Calculated properties

DFT-PBEsol run on LiAu2Si (space group Fm-3m) finished: elastic constant C44 = 52.31 GPa, Drude plasma energy (mean over directions) = 6.741 eV, resistivity times mean free path, ρλ (mean over directions) = 10.92 10⁻¹⁶ Ω m², Poisson's ratio (Hill average) = 0.385
PET-MAD-S 1.6 (machine-learned potential) run on Cd2Zn3S3Te2 (space group R3m) finished: elastic constant C44 = 18.18 GPa, Poisson's ratio (Hill average) = 0.325, longitudinal speed of sound in a polycrystal = 4.038 km/s, transverse speed of sound in a polycrystal = 2.058 km/s, elastic Debye temperature = 233.9 K
SevenNet-0 (machine-learned potential) run on AgZn2GaS4 (space group I-42m) finished: elastic constant C44 = 32.18 GPa, Poisson's ratio (Hill average) = 0.335, longitudinal speed of sound in a polycrystal = 4.713 km/s, transverse speed of sound in a polycrystal = 2.350 km/s, elastic Debye temperature = 283.7 K
PET-OMat-S (machine-learned potential) run on Zn4SSeTe2 (space group R3m) finished: elastic constant C44 = 21.38 GPa, Poisson's ratio (Hill average) = 0.290, longitudinal speed of sound in a polycrystal = 4.026 km/s, transverse speed of sound in a polycrystal = 2.189 km/s, elastic Debye temperature = 246.5 K
MACE-MPA-0 (machine-learned potential) run on MnGa2In6 (space group P-62m) (remark: doubtful: it relaxed to a cell whose proportions differ from the given one's by over 8%) finished: elastic constant C44 = 7.88 GPa, Poisson's ratio (Hill average) = 0.447, longitudinal speed of sound in a polycrystal = 2.456 km/s, transverse speed of sound in a polycrystal = 0.762 km/s, elastic Debye temperature = 90.59 K
MACE-MPA-0 (machine-learned potential) run on IrNiCuAl3 (space group P4mm) finished: elastic constant C44 = 103.2 GPa, Poisson's ratio (Hill average) = 0.323, longitudinal speed of sound in a polycrystal = 5.697 km/s, transverse speed of sound in a polycrystal = 2.914 km/s, elastic Debye temperature = 414.4 K
SevenNet-l3i5 (machine-learned potential) run on Mn3Mg2STe4 (space group R3m) (remark: not the ground state) finished: elastic constant C44 = 11.53 GPa, Poisson's ratio (Hill average) = 0.347, longitudinal speed of sound in a polycrystal = 3.729 km/s, transverse speed of sound in a polycrystal = 1.803 km/s, elastic Debye temperature = 192.8 K
PET-MAD-S 1.6 (machine-learned potential) run on Mg4Cu2In (space group R-3m) finished: elastic constant C44 = 17.75 GPa, Poisson's ratio (Hill average) = 0.400, longitudinal speed of sound in a polycrystal = 3.869 km/s, transverse speed of sound in a polycrystal = 1.582 km/s, elastic Debye temperature = 202.0 K
DFT-PBEsol run on TaNiCuAl (space group F-43m) finished: elastic constant C44 = 93.50 GPa, Poisson's ratio (Hill average) = 0.362, longitudinal speed of sound in a polycrystal = 5.144 km/s, transverse speed of sound in a polycrystal = 2.390 km/s, elastic Debye temperature = 338.1 K
PET-OMAD-S (machine-learned potential) run on Ti6Ga2As (space group P-62m) finished: elastic constant C44 = 72.75 GPa, Poisson's ratio (Hill average) = 0.330, longitudinal speed of sound in a polycrystal = 5.621 km/s, transverse speed of sound in a polycrystal = 2.835 km/s, elastic Debye temperature = 375.8 K
GFN1-xTB (tight binding) run on Be4CdTe5 (space group I-4m2) finished: elastic constant C44 = 45.11 GPa, Poisson's ratio (Hill average) = 0.272, longitudinal speed of sound in a polycrystal = 4.849 km/s, transverse speed of sound in a polycrystal = 2.716 km/s, elastic Debye temperature = 313.5 K
PET-OMat-S (machine-learned potential) run on ordered Sn0.2Ge0.8 (space group R3m) finished: elastic constant C44 = 30.02 GPa, Poisson's ratio (Hill average) = 0.230, Vickers hardness (empirical estimate) = 4.992 GPa, longitudinal speed of sound in a polycrystal = 4.282 km/s, transverse speed of sound in a polycrystal = 2.536 km/s, elastic Debye temperature = 280.7 K
PET-OMAD-S (machine-learned potential) run on In2AlNSb2 (space group I-4m2) (remark: doubtful: the cell is unstable against strain in DFT) finished: elastic constant C44 = 30.07 GPa, Poisson's ratio (Hill average) = 0.336, Vickers hardness (empirical estimate) = 3.527 GPa, longitudinal speed of sound in a polycrystal = 4.098 km/s, transverse speed of sound in a polycrystal = 2.035 km/s, elastic Debye temperature = 231.8 K
PET-OMAD-S (machine-learned potential) run on Hf2Pd (space group I4/mmm) finished: elastic constant C44 = 77.30 GPa, Poisson's ratio (Hill average) = 0.345, longitudinal speed of sound in a polycrystal = 3.798 km/s, transverse speed of sound in a polycrystal = 1.847 km/s, elastic Debye temperature = 232.0 K
PET-MAD-S 1.6 (machine-learned potential) run on Zr6PdSi2 (space group P-62m) finished: elastic constant C44 = 64.08 GPa, Poisson's ratio (Hill average) = 0.302, longitudinal speed of sound in a polycrystal = 5.211 km/s, transverse speed of sound in a polycrystal = 2.777 km/s, elastic Debye temperature = 340.1 K
PET-OMat-S (machine-learned potential) run on Zn3Al (space group P63/mmc) finished: elastic constant C44 = 10.31 GPa, Poisson's ratio (Hill average) = 0.402, longitudinal speed of sound in a polycrystal = 3.798 km/s, transverse speed of sound in a polycrystal = 1.540 km/s, elastic Debye temperature = 207.4 K
Stillinger-Weber (force field) run on HgZn3Se3Te (space group P3m1) finished: elastic constant C44 = 20.63 GPa, Poisson's ratio (Hill average) = 0.336, longitudinal speed of sound in a polycrystal = 3.982 km/s, transverse speed of sound in a polycrystal = 1.980 km/s, elastic Debye temperature = 225.8 K
PET-MAD-S 1.6 (machine-learned potential) run on Ag2AlIn (space group R3m) finished: elastic constant C44 = 13.51 GPa, Poisson's ratio (Hill average) = 0.361, longitudinal speed of sound in a polycrystal = 3.546 km/s, transverse speed of sound in a polycrystal = 1.653 km/s, elastic Debye temperature = 204.6 K
PET-OMat-S+D3(BJ) (machine-learned potential) run on ordered Cs0.25K0.75H (space group I4/mmm) finished: elastic constant C44 = 8.16 GPa, Poisson's ratio (Hill average) = 0.211, longitudinal speed of sound in a polycrystal = 3.534 km/s, transverse speed of sound in a polycrystal = 2.139 km/s, elastic Debye temperature = 242.0 K
PET-MAD-S 1.6 (machine-learned potential) run on In6N2P3As (space group P3m1) finished: elastic constant C44 = 28.93 GPa, Poisson's ratio (Hill average) = 0.310, Vickers hardness (empirical estimate) = 5.040 GPa, longitudinal speed of sound in a polycrystal = 4.711 km/s, transverse speed of sound in a polycrystal = 2.472 km/s, elastic Debye temperature = 291.9 K
MACE-MPA-0 (machine-learned potential) run on Zr2NbPd (space group P4/mmm) finished: elastic constant C44 = 32.34 GPa, Poisson's ratio (Hill average) = 0.369, longitudinal speed of sound in a polycrystal = 4.617 km/s, transverse speed of sound in a polycrystal = 2.106 km/s, elastic Debye temperature = 262.4 K
SevenNet-0 (machine-learned potential) run on Zr2AuAg (space group P4mm) finished: elastic constant C44 = 37.66 GPa, Poisson's ratio (Hill average) = 0.382, longitudinal speed of sound in a polycrystal = 3.849 km/s, transverse speed of sound in a polycrystal = 1.682 km/s, elastic Debye temperature = 207.4 K
SevenNet-l3i5 (machine-learned potential) run on MgCdCu2O4 (space group R3m) finished: elastic constant C44 = 9.70 GPa, Poisson's ratio (Hill average) = 0.433, longitudinal speed of sound in a polycrystal = 5.035 km/s, transverse speed of sound in a polycrystal = 1.734 km/s, elastic Debye temperature = 249.0 K
MACE-MPA-0 (machine-learned potential) run on Y2Co2Te (space group P-6m2) finished: elastic constant C44 = 35.07 GPa, Poisson's ratio (Hill average) = 0.310, longitudinal speed of sound in a polycrystal = 4.378 km/s, transverse speed of sound in a polycrystal = 2.299 km/s, elastic Debye temperature = 271.5 K
EAM (force field) run on TiAg3 (space group P63/mmc) finished: elastic constant C44 = 25.82 GPa, highest zone-centre vibration of the computed cell = 218.0 cm⁻¹, energy of mixing from Ti and Ag in the P63/mmc structure = 15.06 meV/atom, Poisson's ratio (Hill average) = 0.366, longitudinal speed of sound in a polycrystal = 4.147 km/s, transverse speed of sound in a polycrystal = 1.904 km/s
PET-OMat-S (machine-learned potential) run on Rb2CaMgBi2 (space group P-4m2) finished: elastic constant C44 = 8.48 GPa, Poisson's ratio (Hill average) = 0.247, longitudinal speed of sound in a polycrystal = 2.619 km/s, transverse speed of sound in a polycrystal = 1.518 km/s, elastic Debye temperature = 146.2 K
PET-OMat-S (machine-learned potential) run on ZrV4Mo3 (space group P4/mmm) finished: elastic constant C44 = 14.86 GPa, Poisson's ratio (Hill average) = 0.426, longitudinal speed of sound in a polycrystal = 5.147 km/s, transverse speed of sound in a polycrystal = 1.842 km/s, elastic Debye temperature = 251.2 K
PET-OMAD-S (machine-learned potential) run on Ti2InSb3 (space group P-4m2) finished: elastic constant C44 = 49.84 GPa, Poisson's ratio (Hill average) = 0.253, longitudinal speed of sound in a polycrystal = 4.717 km/s, transverse speed of sound in a polycrystal = 2.713 km/s, elastic Debye temperature = 323.8 K
DFT-PBEsol run on HfTa3C2N2 (space group P3m1) finished: elastic constant C44 = 154.4 GPa, Poisson's ratio (Hill average) = 0.262, longitudinal speed of sound in a polycrystal = 6.149 km/s, transverse speed of sound in a polycrystal = 3.491 km/s, elastic Debye temperature = 513.6 K
SevenNet-0 (machine-learned potential) run on Ta2Nb4C3 (space group P3m1) finished: elastic constant C44 = 44.87 GPa, Poisson's ratio (Hill average) = 0.370, longitudinal speed of sound in a polycrystal = 5.597 km/s, transverse speed of sound in a polycrystal = 2.543 km/s, elastic Debye temperature = 352.3 K
PET-MAD-S 1.6 (machine-learned potential) run on MgAl2GeN4 (space group I-42m) finished: elastic constant C44 = 174.6 GPa, Poisson's ratio (Hill average) = 0.241, longitudinal speed of sound in a polycrystal = 9.312 km/s, transverse speed of sound in a polycrystal = 5.442 km/s, elastic Debye temperature = 806.4 K
PET-OMAD-S (machine-learned potential) run on KIrTe2 (space group P-3m1) finished: elastic constant C44 = 22.39 GPa, Poisson's ratio (Hill average) = 0.268, longitudinal speed of sound in a polycrystal = 3.403 km/s, transverse speed of sound in a polycrystal = 1.917 km/s, elastic Debye temperature = 209.9 K